Zr7Zn (Fm-3m)
functional: r2SCAN
occupation n_4d per Zr atom: 3.2
centroid of the occupied Zr 4d PDOS (EF = 0): -1.34 eV
occupation n_3d per Zn atom: 9.9
centroid of the occupied Zn 3d PDOS (EF = 0): -6.83 eV

C16H38Cl2CuN6O8 (P-1, no. 2)
functional: r²SCAN+rVV10
Cu local moment: 0.59 μB